We ran r2SCAN+rVV10 on a bilayer of WSSe (S-W-Se from the bottom) on MoSe2 with its upper layer shifted 5/6 of the cell's long diagonal from AbA AcA stacking (sites lettered from the bottom, anions in capitals, strained to a common lattice, AbA BaB is at 1/3) (remark: not checked against measurements) and found that its ΔE relative to AbA BaB stacking is 48.44 meV per unit cell, its interlayer gap Δz between the interfacial atomic planes is 3.534 Å and its Δφ (electrostatic potential in vacuum, above minus below) is 672.4 mV.

When a bilayer of MoSSe (Se-Mo-S from the bottom) on MoSe2 in AbA AcA stacking (stacking sequence read from the bottom up, capital letters denote anions, lattice-matched by strain) is calculated with r2SCAN+rVV10 (remark: not checked against measurements), the ΔE relative to AbA BaB stacking is 70.61 meV per unit cell, the interlayer gap Δz between the interfacial atomic planes is 3.847 Å and the Δφ (electrostatic potential in vacuum, above minus below) is -727.3 mV.

When an antiparallel bilayer of H-WTe2 on H-MoTe2 in AbA CbC stacking (sites lettered from the bottom, anions in capitals, strained to a common lattice) is calculated with optB86b-vdW (remark: not checked against measurements; sensitive to the choice of valence shells), the ΔE relative to AbA BaB stacking is 45.53 meV per unit cell and the interlayer gap Δz between the interfacial atomic planes is 3.623 Å.

When a bilayer of MoSSe (S-Mo-Se from the bottom) with its upper layer shifted 1/6 of the cell's long diagonal from AbA AcA stacking (sites lettered from the bottom, anions in capitals, AbA BaB is at 1/3) is calculated with r2SCAN+rVV10 (remark: not checked against measurements), the ΔE relative to AbA BaB stacking is 44.60 meV per unit cell, the interlayer gap Δz between the interfacial atomic planes is 3.515 Å and the Δφ (electrostatic potential in vacuum, above minus below) is 1411.9 mV.

We ran optB86b-vdW on monolayer MoSe2 capped with one layer of H-WSTe (inner S, central W, outer Te) in the AbA CbC arrangement (stacking sequence read from the bottom up, capital letters denote anions, lattice-matched by strain) (remark: not checked against measurements; sensitive to the choice of valence shells) and found that its ΔE relative to AbA BaB stacking is 10.22 meV per unit cell and its interlayer gap Δz between the interfacial atomic planes is 3.107 Å.

We ran rev-vdW-DF2 on a bilayer of WSSe (S-W-Se from the bottom) on MoSSe (S-Mo-Se from the bottom) midway between AbA BaB and AbA CbC stacking (stacking sequence read from the bottom up, capital letters denote anions, lattice-matched by strain) (remark: not checked against measurements; sensitive to the choice of valence shells) and found that its ΔE relative to AbA BaB stacking is 23.23 meV per unit cell and its interlayer gap Δz between the interfacial atomic planes is 3.250 Å.

When a bilayer of H-MoSTe (Te-Mo-S from the bottom) on MoSe2 midway between AbA BaB and AbA CbC stacking (sites lettered from the bottom, anions in capitals, strained to a common lattice) is calculated with rev-vdW-DF2 (remark: not checked against measurements; sensitive to the choice of valence shells), the ΔE relative to AbA BaB stacking is 33.69 meV per unit cell and the interlayer gap Δz between the interfacial atomic planes is 3.505 Å.

We ran rev-vdW-DF2 on a bilayer of WSSe (Se-W-S from the bottom) on WSe2 in AbA AcA stacking (stacking sequence read from the bottom up, capital letters denote anions, lattice-matched by strain) (remark: not checked against measurements; sensitive to the choice of valence shells) and found that its ΔE relative to AbA BaB stacking is 72.97 meV per unit cell and its interlayer gap Δz between the interfacial atomic planes is 3.764 Å.